{"formula": "VMoCr2 intermetallic", "sg": "P4/mmm", "xc": "r²SCAN", "field gradient's asymmetry (Cr)": 0.55, "quadrupole coupling size (Cr) [MHz]": 0.442, "highest NQR line (Cr) [MHz]": 0.232}
{"formula": "Sc12MgNi6 intermetallic", "sg": "Im-3", "xc": "r²SCAN", "field gradient's asymmetry (Ni)": 0.91, "quadrupole coupling size (Ni) [MHz]": 26.0, "highest NQR line (Ni) [MHz]": 14.7}
{"formula": "PbMgCdBr6", "sg": "P-31c", "xc": "r2SCAN+rVV10", "field gradient's asymmetry (Br)": 0.54, "quadrupole coupling size (Br) [MHz]": 142, "highest NQR line (Br) [MHz]": 74.2}
{"formula": "chromium titanium sulfide CrTiS3", "sg": "R-3", "xc": "r²SCAN", "field gradient's asymmetry (S)": 0.07, "quadrupole coupling size (S) [MHz]": 7.69, "highest NQR line (S) [MHz]": 3.85}
{"formula": "LiZrSe2", "sg": "P-3m1", "xc": "r²SCAN", "field gradient's asymmetry (Se)": 0.00}
{"formula": "BaCu3Ti4O12", "sg": "Im-3", "xc": "r2SCAN+U", "field gradient's asymmetry (Ti)": 0.00, "quadrupole coupling size (Ti) [MHz]": 3.68, "highest NQR line (Ti) [MHz]": 0.789, "field gradient Vzz (O) [×10²¹ V/m²]": -3.99, "field gradient's asymmetry (O)": 0.49, "quadrupole coupling size (O) [MHz]": 2.47}
{"formula": "Sc2Ga3Al intermetallic", "sg": "P6_3/mmc", "xc": "r²SCAN", "field gradient's asymmetry (Al)": 0.00, "quadrupole coupling size (Al) [MHz]": 6.37, "highest NQR line (Al) [MHz]": 1.91}
{"formula": "LiSr2CN2Br3", "sg": "Fd-3m", "xc": "r²SCAN", "field gradient's asymmetry (C)": 0.00, "field gradient Vzz (N) [×10²¹ V/m²]": 1.14, "field gradient's asymmetry (N)": 0.00, "quadrupole coupling size (N) [MHz]": 0.562, "highest NQR line (N) [MHz]": 0.422, "field gradient Vzz (Br) [×10²¹ V/m²]": -3.84}
{"formula": "Zn4OS3", "sg": "P-43m", "xc": "r²SCAN", "field gradient's asymmetry (S)": 0.00, "quadrupole coupling size (S) [MHz]": 9.09, "highest NQR line (S) [MHz]": 4.55}
{"formula": "TaK3Po4", "sg": "I-43m", "xc": "r2SCAN+rVV10", "field gradient's asymmetry (Po)": 0.00}
{"formula": "barium manganese tin oxide Ba4MnSn3O12", "sg": "Im-3m", "xc": "r2SCAN+U", "field gradient's asymmetry (Sn)": 0.00}
{"formula": "CrCoRh4Ga2 intermetallic", "sg": "P4/mmm", "xc": "r²SCAN", "field gradient's asymmetry (Rh)": 0.76}
{"formula": "Zr4CSb2As", "sg": "P-3m1", "xc": "r²SCAN", "field gradient's asymmetry (As)": 0.00, "quadrupole coupling size (As) [MHz]": 14.3, "highest NQR line (As) [MHz]": 7.16}
{"formula": "Pt6Sr2BSb", "sg": "R-3m", "xc": "r²SCAN", "field gradient's asymmetry (Sb)": 0.00, "quadrupole coupling size (Sb) [MHz]": 148, "highest NQR line (Sb) [MHz]": 44.4}
{"formula": "CuV2S4", "sg": "Fd-3m", "xc": "r²SCAN", "field gradient's asymmetry (S)": 0.00, "quadrupole coupling size (S) [MHz]": 0.572, "highest NQR line (S) [MHz]": 0.286}
{"formula": "rubidium lithium nickel chloride Rb2LiNiCl6", "sg": "P-3m1", "xc": "r2SCAN+U+rVV10", "field gradient's asymmetry (Ni)": 0.00, "quadrupole coupling size (Ni) [MHz]": 0.211, "highest NQR line (Ni) [MHz]": 0.105, "field gradient Vzz (Cl) [×10²¹ V/m²]": 16.4, "field gradient's asymmetry (Cl)": 0.11, "quadrupole coupling size (Cl) [MHz]": 32.5}